{"compound": "beta-Si3N4", "space_group": "P63/m", "system": "(0001) surface, 4.4 Å film", "method": "vdW-DF-cx", "CBM depth below vacuum [eV]": 4.62, "experiment": "Si3N4 (amorphous): electron affinity = 2.1 eV"}